r2SCAN run on interstitial B at the (011) twin boundary in MnP-type NiSi, 3.01 solute atoms per nm² finished: shortest B-Ni distance = 1.95 Å, shortest B-Si distance = 1.97 Å, Bader charge of the B solute = -1.13 e, expansion normal to the boundary, relative to the clean one = 0.33 Å
transition-state theory on optB88-vdW//r²SCAN+rVV10 run on OH-terminated amorphous SiO2 (4.1 OH nm⁻²), tetrakis(tert-butoxo)hafnium adsorbed on a full inhibitor layer of (dimethylamino)trimethylsilane (bound by SiMe3(NMe2) + H* → SiC3H9* + C2H7N; 2.8 per nm²), less one molecule per cell,, 1.45 nm² supercell (remark: not checked against measurements; one patch of a glass that a learned potential made; the slab has a lower form; with estimated vibrations) finished: Arrhenius activation energy of molecular desorption (250 °C) = 1.27 eV, log10 of the rate constant of molecular desorption in s⁻¹ (150 °C) = 5.7, log10 of the rate constant of molecular desorption in s⁻¹ (250 °C) = 8.6, log10 of the rate constant of molecular desorption in s⁻¹ (350 °C) = 10.6
r²SCAN + a wind-force scattering model run on silver (Ag) in Fm-3m, migration of a substitutional Co impurity atom into a neighboring V_Ag, jump vector (0, 0.5, 0.5) in fractional coordinates, jump length 2.9 Å (remark: this method missed its lab check; rough, as its electronic state may switch along the path; the functionals differ widely) finished: electron-wind coefficient K, the wind's effective charge times the resistivity (negative if pushed along the electron flow) (current along the jump) = -117 μΩ cm
LDA run on a (001) superlattice of rock-salt MgO and BeO, 4 and 2 cation planes in turn, stress-free, space group Pmn21, pseudocubic axes a ≤ b (remark: the same calculation in PBEsol on the r2SCAN+rVV10 structure missed its lab check; the rock-salt cell is probably only metastable) finished: optical permittivity along a = 3.17, optical permittivity along b = 3.17, optical permittivity along c = 3.19
DD-r²SCAN run on beta-silicon nitride, point defect Re_{Si}, μ_tot(q = -2) = 1 μB, μ_tot(q = -3) = 0 μB (remark: one charge is never the lowest (negative U)) finished: transition level above valence band (-2/-3) = 4.36 eV, transition level below conduction band (-2/-3) = 2.59 eV
PBEsol run on TiO2 in its rutile form, (001) film strained 25% of the way to the lattice of MoO2, space group I212121, the ideal rutile cell's axes a ≤ b, single domain at 0 K and fixed strain (remark: the same calculation in r2SCAN+rVV10 missed its lab check; its symmetry isn't settled; undoped rutile TiO2 comes out much too soft) finished: lowest principal static permittivity = 156, middle principal static permittivity = 170, highest principal static permittivity = 443
r²SCAN + transition-state theory with r²SCAN vibrations run on ditantalum silicide (Ta2Si) in I4/mcm, Si_Ta-V_Ta pair (remark: this method missed its lab check on diffusion in compounds; a lower path may exist) finished: log10 of the defect's own diffusion coefficient in cm²/s at 300 °C (in the basal plane) = -34.6
r²SCAN+rVV10 on rev-vdW-DF2 geometries run on pristine (111) facet of Au, ordered monolayer of the phosphonic acid C8H19O3P (R-PO(OH)2 → RPO3* + H2, R = octyl), surface density 3.92 molecules per nm², 2 in each cell (remark: this kind of calculation missed its lab check; such changes were mostly too negative; without the herringbone reconstruction) finished: change in work function on coating = 0.29 eV
r²SCAN+rVV10 run on Pca2_1 HfO2 (111) slab in vacuum (8 cation layers), bare slab, in-plane cell relaxed, areas taken before relaxation, polar axis [001] (remark: not checked against measurements) finished: polar displacement in the film's middle as a share of the bulk's (along the bulk's direction) = 76 %, polar displacement of the cations relative to the anions in the film's middle (in-plane magnitude) = 0.221 Å, polar displacement of the cations relative to the anions in the film's middle (toward the positive face) = 0.064 Å
HSE06 run on w-Al0.67Sc0.33N:In with In at 2.08% of cation sites, cell and ions relaxed to zero stress, one Al31Sc16InN48 SQS cell, single ferroelectric domain (remark: not checked against measurements) finished: piezoelectric constant e33 = 2.49 C/m², piezoelectric constant e31 = -0.72 C/m², piezoelectric constant e15 = -0.24 C/m², piezoelectric constant e31,f of a clamped film = -2.32 C/m²
r2SCAN run on 4H-silicon carbide, diffusion of interstitial hydrogen, path: the lowest for long-range travel within one plane, charge -1 (remark: not checked against measurements) finished: migration barrier = 2.47 eV
r²SCAN+rVV10 run on Pca2_1 Hf0.5Zr0.5O2 (111) slab in vacuum (2 cation layers), polar c axis, layer-by-layer Hf/Zr ordering, no adsorbates (remark: the same calculation in HSE06 missed its lab check; the k-mesh can miss a band edge) finished: ionisation energy (from the bulk band edge, polarization's positive face) = 6.86 eV, ionisation energy (from the bulk band edge, polarization's negative face) = 7.61 eV
r²SCAN-D4/SMD//B3LYP-D4 run on the aqueous cleavage of the Si-N bond of Si(NHSiH3)3-NH2 (a cluster model of silicon nitride) by water (helped by H2PO4⁻), 3 further explicit waters, etchant at 1 mol/L, associative path (remark: this method missed its lab check; the change with temperature is unreliable; ωB97M-V's Si-N barriers are far below those from measured etch rates) finished: log10 of the Eyring rate per bond in s⁻¹ (80 °C, 1 mol/L of etchant) = 5.6, log10 of the Eyring rate per bond in s⁻¹ (160 °C, 1 mol/L of etchant) = 5.3
r²SCAN-D4//ωB97X-D3(BJ) run on gaseous Ti(SH)3⁻, triplet, anion of: tris(sulfanyl)titanium (remark: the singlet is spin-contaminated, so the true gap is probably about twice this) finished: electronic energy of the singlet relative to the triplet = 0.24 eV
PBEsol run on C at the Σ13 (510)[001] symmetric tilt grain boundary in bcc Mo, solute coverage of one atom per 0.76 nm² (remark: only its sign in r2SCAN was checked against measurements) finished: Rice-Wang change in the work of separation per solute atom (negative if embrittling) (solute at its most stable site on either fracture surface) = -0.11 eV
r²SCAN-D4//ωB97X-D3(BJ) run on gaseous SiMeCl2, name: dichloro(methyl)silicon (remark: not checked against measurements) finished: vertical ionization energy = 8.50 eV, adiabatic ionization energy = 7.36 eV, vertical electron affinity = 1.08 eV, anion vertical detachment energy = 2.70 eV
r²SCAN+rVV10 run on rhombohedral antimony telluride in R-3m, point defect Ta_{Sb} finished: distance from the Ta atom to its nearest neighbour, Te (charge +2) = 2.81 Å, displacement of the Ta atom from the lattice site (charge +2) = 0.19 Å, distance from the Ta atom to its nearest neighbour, Te (charge +1) = 2.80 Å, displacement of the Ta atom from the lattice site (charge +1) = 0.16 Å, distance from the Ta atom to its nearest neighbour, Te (charge 0) = 2.81 Å, displacement of the Ta atom from the lattice site (charge 0) = 0.17 Å
LAK on r²SCAN geometries run on In-Ga-Zn oxide (amorphous, 1:1:4 metal atomic ratio), O atom (bonded to 1 In and 3 Zn at 1.91 to 2.15 Å), quenched, defect-free, sample ID 1 (remark: such values missed their lab check; a learned potential made the glass) finished: quadrupole coupling C_Q of ¹⁷O = 2.64 MHz
DD-PBE0 run on self-trapped holes (a peroxide at charge +2) in amorphous In-Ga oxide (In:Ga = 2:1), on atoms within a few Å of an O site at the top of the valence band, originally bonded to Ga at 1.88 Å, In at 2.09 Å, In at 2.55 Å (remark: a learned potential made the glass; not checked against measurements, and a related check on crystals missed; a single hole may be bound too weakly; one site in one model) finished: effective correlation energy U = -0.73 eV
PW6B95-D3(BJ)//ωB97X-D3(BJ) run on gas-phase silylation reaction SiH3N(CH3)2 + SiHCl3 → CH3N(CH3)SiH2SiCl3 + H2 (remark: not checked against measurements) finished: reaction enthalpy at 298 K = -1.6 kJ/mol
PBEsol run on aluminum at the [1-10] tilt Σ11 (113) symmetric coincidence-site-lattice grain boundary in FCC Rh, solute coverage of one atom per 0.84 nm² (remark: only its sign in r2SCAN was checked against measurements) finished: Rice-Wang change in the work of separation per solute atom (negative if embrittling) (solute at its most stable site on either fracture surface) = -0.23 eV
r²SCAN (VASP) run on germanium (Ge) in Fd-3m, Ge-site P at the (111) ESF, defect charge of +1 finished: Bader charge of P (on the site nearest the fault plane) = -0.6 e, shortest P-Ge distance (on the site nearest the fault plane) = 2.427 Å, displacement of P off its site (on the site nearest the fault plane) = 0.00 Å, Bader charge of P (far from the fault) = -0.6 e, shortest P-Ge distance (far from the fault) = 2.431 Å, displacement of P off its site (far from the fault) = 0.00 Å
CCSD(T)//ωB97X-D3(BJ) run on gas-phase ion-pair formation e⁻ + AlH(OEt) → Al(OEt)⁺ + H⁻ + e⁻ (remark: not checked against measurements) finished: thermochemical threshold energy at 0 K = 9.35 eV
RPBE//r²SCAN+rVV10 run on Br-substituted m-ZrO2(-111), initially bare, with 0.8 O per nm² removed and 2 Br added for each, reaction O(surface) + 2 HBr(g) → 2 Br(surface) + H2O(g), 1.33 nm² surface cell (remark: not checked against measurements) finished: mean reaction energy (from zero up to this coverage) = -1.37 eV
rev-vdW-DF2 run on reaction OCHC(O)O* + O* → OC(O)CO* + OH* on the Cu(111) surface (remark: this method missed its lab check) finished: activation barrier from the separately adsorbed reactants = 0.70 eV
HSE06-D3(BJ)//r²SCAN+rVV10 run on fluorinated α-Al2O3(0001), θ(F) = 15.3 nm⁻², ligand transfer F* + AlCl(CH3)2 → Cl* + AlF(CH3)2, which hands Cl to a top Al atom (originally bonded to 3 O and 3 F), 1.37 nm² surface cell (remark: not checked against measurements) finished: adsorption energy before reaction (negative if bound) = -0.51 eV, reaction energy (from the separated reactants to the separated products, in the surface's lowest form found) = 0.81 eV
r2SCAN run on Ni2Al3 in P-3m1, interstitial Mg finished: relaxation volume (180-site supercell) = 10.3 Å³, distance from the defect atom to the nearest Al atom = 2.59 Å, Bader charge of the Mg defect atom = 1.58 e
HSE06 run on oxygen vacancy (V_O) close to the interface between amorphous SiO2 and amorphous InGaZnO4 (model 2), d = 2.1 Å from interface 2 into a-InGaZnO4, first shell 1 Ga / 2 In / 1 Zn (remark: one site in one model; one charge is only metastable; not converged with the cell's size; a charge may be bound only by the small cell; a lower structure may be missing; this method missed its lab check) finished: transition level above valence band of amorphous InGaZnO4 (+2/+1) = 4.22 eV, transition level below conduction band of amorphous InGaZnO4 (+2/+1) = -1.60 eV, transition level above valence band of amorphous SiO2 (+2/+1) = 4.96 eV, transition level below conduction band of amorphous SiO2 (+2/+1) = 2.51 eV
r²SCAN+rVV10//rev-vdW-DF2 run on the reaction SiClCH3* → SiCH3* + Cl* on Co(0001) (remark: the same calculation in rev-vdW-DF2 missed its lab check) finished: activation barrier from the adsorbed reactant = 0.08 eV
RPBE run on a 4-atom Zn cluster on bare TiN(111), ending in Ti, lowest form found, unreacted with the surface (remark: the same calculation in r2SCAN+rVV10 missed its lab check; a larger cell may hold a lower, longer shape; the slab's magnetism may be an artefact) finished: binding energy per atom against isolated adatoms (positive if bound) = 0.08 eV, energy to detach one atom as an isolated adatom = 0.10 eV, energy per atom relative to the bulk metal = -0.55 eV, binding energy per atom against free atoms (positive if bound) = 1.29 eV, energy to split into adsorbed clusters of 2 and 2 atoms = 0.17 eV
r²SCAN+rVV10 run on Pd2 cluster adsorbed on the bare WC(0001) surface with W termination, most favorable adsorption geometry found, cluster unreacted with the surface (remark: this method missed its lab check) finished: binding energy per atom against isolated adatoms (positive if bound) = 0.04 eV, energy to detach one atom as an isolated adatom = 0.08 eV, binding energy per atom against free atoms (positive if bound) = 4.91 eV
HSE06 on r²SCAN geometries run on underdense amorphous InGaZnO4 of density 5.53 g/cm³, O atom (bonded to 1 In, 1 Ga and 1 Zn; 3.48 Å from the defect) at interstitial H (charge -1; as a hydroxyl; nearest metals Ga at 2.4 Å, Zn at 2.5 Å, Zn at 2.5 Å, Zn at 2.9 Å and Ga at 3.1 Å) (remark: such values missed their lab check; a learned potential made the glass; it may ionize in a larger cell; metals trap two of the electrons, and in HSE06 such forms are almost never as stable as charge +1; includes a lasting rearrangement of the glass) finished: quadrupole coupling C_Q of ¹⁷O = 5.23 MHz